PBE+U gives Fe4GeO8 (P-1) a volume per atom of 11.8 A^3/atom.

HSE06@PBE gives antimony triiodide (SbI3) (P6_3) a computed energy band gap of 2.24 eV. Experimentally, SbI3 (R-3) has a band gap of 2.2 eV.

r2SCAN gives ordered Ge1.5Si1.5N4 (Cc) a volume per atom of 11.4 A^3/atom.

r2SCAN predicts that Na2CoSnO4 (C2/m) has a largest atomic spin magnetic moment of 2.568 μ_B.

PBEsol predicts that K2AuAs (Cmcm) (-2% (001) biaxial strain) has a strain-induced change in total energy of 3.753 meV atom⁻¹ and an avg. in-plane stress (+ = tension) of -1.052 GPa.

PET-MAD-S 1.6 (machine-learned potential) predicts that CsRbAgInF6 (F-43m) has an arithmetic mean of the Voigt and Reuss shear moduli of 14.60 GPa, a Young's modulus E in the Hill approximation of 39.71 GPa, an elastic stiffness c11 of 73.39 GPa, an elastic stiffness c12 of 34.33 GPa and an elastic stiffness c44 of 12.00 GPa.

PBE predicts that Zr3Si3N8 (P-6) has a volume per atom of 13.9 A^3/atom.

vdW-DF-C09 predicts that BaPbSn2O6 (Amm2) (-1.6% (001) biaxial strain) has a strain-induced change in total energy of 6.783 meV atom⁻¹ and an avg. in-plane stress (+ = tension) of -4.894 GPa.

PBEsol predicts that CdAlGaS4 (I-4) has an electron effective mass of 0.23 m₀.

PBE predicts that ordered Ga0.5Al0.5N (P3m1) (P3m1 atomic arrangement with 50% mixed pairs) has a cell parameter a of 3.172 Å, a unit-cell edge length c of 20.57 Å, a crystal density of 4.623 g/cc and a mean distance to the closest neighbouring atom of 1.922 Å.

PBEsol predicts that Mg5Cd2O7 (C2/m) ((001) biaxial strain, ε∥ = -3%, ε⊥ = 0) has an avg. in-plane stress (+ = tension) of -12.76 GPa.

PBE+D3(BJ) predicts that NbW3S8 (P-6m2) (-1.2% biaxial strain in the (0001) plane) has a cell parameter a of 3.150 Å, a unit-cell edge length c of 24.16 Å, a crystal density of 7.206 g/cc, a mean distance to the closest neighbouring atom of 2.413 Å, a d_min(Nb–first shell) of 2.435 Å and a longest Nb bond length in the first coordination shell of 2.435 Å.